Simulation summary

Crystal	System	Theory	Remark	Result
short-circuited stack of SrO-ended SrRuO$_{3}$(001) bottom electrode, tetragonal P4mm PbTiO$_{3}$ (001) film and SrO-ended SrMoO$_{3}$(001) top electrode	17 cation planes thick, ending in TiO2, cubic perovskite SrRuO3 and cubic perovskite SrMoO3 strained to fit the film, abrupt single-domain model, polarized away from the top interface, reached by spontaneous reversal from the opposite polarity, at the interface that the polarization points toward	r2SCAN+rVV10	not checked against measurements; the film reconstructed here	distance from the film's outermost cations to the electrode's first plane 1.94 Å; buckling of the electrode's first plane 0.27 Å; Bader charge of the nearer half of the electrode -0.29 e/nm²; mean Bader charge of the film's outermost O -1.29 e; greatest height of the film's O beyond its outermost cations -0.19 Å
shorted metal/Al$_{0.75}$Y$_{0.25}$N/metal structure ((0001)-oriented wurtzite film, Co(0001) electrodes)	8 cation planes thick, ordered alloy with zigzag chains of the rarer cation, hcp Co strained to fit the film, abrupt single-domain model, at the interface that the polarization points away from	r2SCAN+rVV10	not checked against measurements	distance from the film's outermost cations to the electrode's first plane 2.43 Å; buckling of the electrode's first plane 0.24 Å; Bader charge of the nearer half of the electrode 2.83 e/nm²; mean magnetic moment in the electrode's first plane 1.86 μB; mean Bader charge of the film's outermost N -2.01 e; greatest height of the film's N beyond its outermost cations 0.84 Å
ferroelectric Pca2_1 Hf$_{0.5}$Zr$_{0.5}$O$_{2}$(001) film sandwiched between W(110) electrodes under short-circuit conditions	8 cation planes thick, ordered alloy, bcc W strained to fit the film, abrupt single-domain model, polarization counted from cubic fluorite, with Sc in place of all the outermost cations and 1/2 O removed for each outermost cation at its top interface, polarized away from the top interface, at the interface that the polarization points toward	r2SCAN+rVV10	not checked against measurements	distance from the film's outermost cations to the electrode's first plane 2.58 Å; buckling of the electrode's first plane 0.34 Å; Bader charge of the nearer half of the electrode 0.06 e/nm²; mean Bader charge of the film's outermost O -1.26 e; greatest height of the film's O beyond its outermost cations 0.94 Å
ferroelectric t-PbZr$_{0.5}$Ti$_{0.5}$O$_{3}$(001) (P4mm) between (001)-oriented silver plates with no voltage across them	16 cation planes thick, ending in (Zr,Ti)O2 below and PbO above, ordered alloy, fcc Ag strained to fit the film, single domain, polarized toward the top interface, at the interface that the polarization points away from	r2SCAN+rVV10	not checked against measurements	distance from the film's outermost cations to the electrode's first plane 2.58 Å; buckling of the electrode's first plane 0.00 Å; Bader charge of the nearer half of the electrode 2.28 e/nm²; mean Bader charge of the film's outermost O -1.22 e; greatest height of the film's O beyond its outermost cations 0.38 Å
shorted Hf$_{0.5}$Zr$_{0.5}$O$_{2}$ FeCAP (Pca21 phase, (001) orientation) with RuAl(110) on both sides	8 cation planes thick, ordered alloy, CsCl-type RuAl strained to fit the film, abrupt single-domain model, polarization counted from cubic fluorite, with 1/2 N added for each outermost cation at its top interface, polarized away from the top interface, at the interface that the polarization points toward	r2SCAN+rVV10	not checked against measurements; the film reconstructed here	distance from the film's outermost cations to the electrode's first plane 2.42 Å; buckling of the electrode's first plane 0.53 Å; Bader charge of the nearer half of the electrode 0.25 e/nm²; mean Bader charge of the film's outermost O -1.38 e; greatest height of the film's O beyond its outermost cations 0.91 Å
ferroelectric Pca2_1 HfO$_{2}$(111) film sandwiched between Ru(0001) electrodes under short-circuit conditions	8 cation planes thick, hcp Ru strained to fit the film, abrupt single-domain model, polarization counted from cubic fluorite, at the interface that the polarization points away from	r2SCAN+rVV10	not checked against measurements	distance from the film's outermost cations to the electrode's first plane 2.90 Å; buckling of the electrode's first plane 0.14 Å; Bader charge of the nearer half of the electrode 1.29 e/nm²; mean Bader charge of the film's outermost O -1.24 e; greatest height of the film's O beyond its outermost cations 0.98 Å
wurtzite ZnO(0001) thin film sandwiched between WSi$_{2}$(110) electrodes under short-circuit conditions	8 cation planes thick, tetragonal WSi2 strained to fit the film, abrupt single-domain model, at the interface that the polarization points toward	r2SCAN+rVV10	not checked against measurements; the electrode is strained by up to 5.8%	distance from the film's outermost cations to the electrode's first plane 2.51 Å; buckling of the electrode's first plane 0.35 Å; Bader charge of the nearer half of the electrode -0.74 e/nm²; mean Bader charge of the film's outermost O -1.25 e; greatest height of the film's O beyond its outermost cations -0.66 Å
a shorted capacitor of wurtzite Al0.67Sc0.33N (0001) between Mo(110) electrodes	8 cation planes thick, ordered alloy with zigzag chains of the rarer cation, bcc Mo strained to fit the film, abrupt single-domain model, with Al in place of the metal of the electrode's first plane at its top interface, polarized toward the top interface, at the interface that the polarization points away from	r2SCAN+rVV10	not checked against measurements; an electrode reconstructed	distance from the film's outermost cations to the electrode's first plane 2.55 Å; buckling of the electrode's first plane 0.29 Å; Bader charge of the nearer half of the electrode 3.35 e/nm²; mean Bader charge of the film's outermost N -2.01 e; greatest height of the film's N beyond its outermost cations 0.86 Å
slab of Pca2_1 Hf$_{0.5}$Zr$_{0.5}$O$_{2}$(111) in contact on both sides with the (111) surface of short-circuited platinum electrodes	6 cation planes thick, ordered alloy, fcc Pt strained to fit the film, abrupt single-domain model, polarization counted from cubic fluorite, with Ta in place of all the outermost cations and 1/2 O added for each outermost cation at its top interface, polarized away from the top interface, at the interface that the polarization points away from	r2SCAN+rVV10	not checked against measurements; an electrode reconstructed; the film reconstructed here	distance from the film's outermost cations to the electrode's first plane 3.75 Å; buckling of the electrode's first plane 0.16 Å; Bader charge of the nearer half of the electrode 1.35 e/nm²; mean Bader charge of the film's outermost O -1.11 e; greatest height of the film's O beyond its outermost cations 1.86 Å